Within r²SCAN, monoclinic Co<sub>5</sub>Pt<sub>4</sub> in C2/m is found to have a maximum local moment m<sub>max</sub> of 2.15 μ_B, a saturation magnetic polarisation J<sub>s</sub> of 1.10 T, an absolute value of the spin polarization at E<sub>F</sub> of 61 % and a lowest energy among non-FM spin configurations, referenced to FM of 29 meV per magnetic atom. Within r²SCAN, hexagonal Ir<sub>2</sub>Si<sub>3</sub> in P6<sub>3</sub>/mmc is found to have a V/N of 15.2 Å^3/atom.